{"compound": "2H-MoS2 (P63/mmc) with Nb on 2% of the Mo sites (3.7×10²⁰ cm⁻³)", "system": "bulk layered crystal, periodic array of neutral dopants, at the undoped r2SCAN+rVV10 lattice, no spin-orbit coupling", "method": "TASK on r2SCAN+rVV10 geometries", "remark": "not checked against measurements", "Fermi energy measured down from the top of the valence band in the dopant-free host with as many holes and a uniform neutralizing background [eV]": 0.252}
{"compound": "amorphous InGaZnO4 with a surface OH density of 6.9 nm⁻²", "system": "C atom (bonded to 2 O and C) of intact adsorbed acetic acid, adsorbed at a surface density of 0.86 × 10¹⁴ per cm²", "method": "HSE06 ΔSCF on r2SCAN+rVV10 geometries", "remark": "its lab check passed, but had no case like this; one small patch, and a learned potential made the glass; the surface is metastable, as it has a lower form; less sure, as electrons probably drifted into a level that the hole pulls down", "binding energy Eb of the carbon 1s level with respect to the vacuum level of the surface without adsorbates (calibrated to one measured line) [eV]": 294.53}
{"compound": "dissociation of adsorbed CH2CH into adsorbed C2H2 and H on Ni/Si-terminated NiSi(010) (b < a < c setting)", "method": "harmonic transition-state theory on optB88-vdW//rev-vdW-DF2", "remark": "the same calculation in rev-vdW-DF2 missed its lab check on barriers", "log10 k_fwd (s⁻¹) at 200 °C": 6.1, "log10 k_fwd (s⁻¹) at 300 °C": 7.3, "log10 k_fwd (s⁻¹) at 400 °C": 8.2, "log10 of the site-normalized backward rate constant in s⁻¹ at unit coverages, 300 °C": 6.1}
{"compound": "migration of Mn along a Σ3 [1-10](111) symmetric tilt grain boundary in fcc-Cu", "method": "GGA-PBEsol", "remark": "the same calculation in r2SCAN missed its lab check", "E_seg relative to the most stable bulk Cu site (negative = bound) [eV]": 0.02}
{"compound": "transition state of the gas-phase reaction HfCpCl3 + Si(OCH3)(OSiH3)3 → Hf(CH3O)CpCl2 + SiCl(OSiH3)3", "system": "singlet path; second reactant: a molecular model of a methoxy group; surface modeled: silica", "method": "ωB97X-D3(BJ)", "remark": "another of the model's groups binds in the highest saddle, which may lie too low", "abs(ν_imag) [cm^-1]": 80, "internuclear distance R(Hf–O) of the additional bond between the two reactant fragments [Å]": 2.33, "Mayer bond order of the extra hafnium–oxygen bond connecting the two reactant fragments": 0.29, "Hirshfeld partial charge summed over the first reactant's atoms [e]": 0.01}
{"compound": "hafnium(III) nitride", "space_group": "Fm-3m", "system": "random substitution of hafnium by titanium, concentration 24% on the hafnium sublattice, 12.0 per 100 sites overall", "method": "LDA on PBEsol geometries", "DOS at EF [states/(eV atom)]": 0.34}
{"compound": "aluminium oxide", "space_group": "R-3c", "system": "corundum phase, relaxed shear deformation on the (0001) plane in the [1-100] direction", "method": "r²SCAN", "strain normal to the shear plane at 19.2% shear strain [%]": 2.5, "strain normal to the shear plane at 21% shear strain [%]": 3.1}
{"compound": "single In atom inserted into an amorphous SiCN:H network with 39 at.% H", "system": "+2 charge state, Fermi level at the middle of the gap, averaged over supercells using the most stable site in each", "method": "r²SCAN", "remark": "not checked against measurements; the glass is a bond-switching model; charge or spin leaves the guest in some cells; the glass settled further in some cells", "solution energy referenced to bulk In [eV]": 4.03, "E_sol (ref. free In atom) [eV]": 1.63}
{"compound": "isolated Cl⁰–Pd⁰ atom pair", "system": "lowest state identified, atoms colliding head-on, vs. initial relative kinetic energy", "method": "scalar-relativistic ωB97M-V", "remark": "not checked against measurements", "closest-approach distance at 1 eV [Å]": 1.727, "closest-approach distance at 3 eV [Å]": 1.649, "closest-approach distance at 10 eV [Å]": 1.483, "closest-approach distance at 30 eV [Å]": 1.270, "closest-approach distance at 100 eV [Å]": 1.013, "closest-approach distance at 300 eV [Å]": 0.796}
{"compound": "porous low-k organosilicate glass (SiCOH) with two methyl groups per three Si atoms (simulated as Si27C18O45H54)", "system": "one CO2 molecule, lowest-energy site in one cell, centered 2.99 Å from the nearest atom of the pristine glass, shortest contact O–H 2.53 Å", "method": "PBE0-D3(BJ) on r2SCAN+rVV10 geometries", "remark": "not checked against measurements; the glass is a bond-switching model", "binding energy of the dissolved species in the host (free gas as zero, negative if bound) [eV]": -0.42}
{"compound": "gadolinium-doped tetragonal Hf0.5Zr0.5O2 (space group P42/nmc) with Gd on 6.25% of its cation sites and compensating vacancies on 1.56% of its O sites", "system": "film constrained in plane to the (111) net of the polar phase, biaxially strained by +1%, own lowest-energy orientation, alloy modeled by one Hf15Zr15Gd2O63 SQS", "method": "GGA-PBEsol", "remark": "the same calculation in r2SCAN+rVV10 missed its lab check; the tetragonal cell is distorted, and is tetragonal only on average", "energy relative to the polar o-phase (Pca2_1) film [meV per formula unit]": 19.1}
{"compound": "H-terminated Si(001)-(2×1)", "system": "band of the Si-H stretch of SiH bonded to two Si (one mode per cell) at the reacting site after the step H* + H* → H2(g) (with both atoms from the first of two neighbouring top atoms that aren't dimerised (SiH-H and SiH-H); each site atom also has an outer H), simulation cell of 2.4 nm²", "method": "GGA-PBEsol", "remark": "the product may have lower forms", "harmonic vibrational wavenumber ν̃ [cm^-1]": 2091}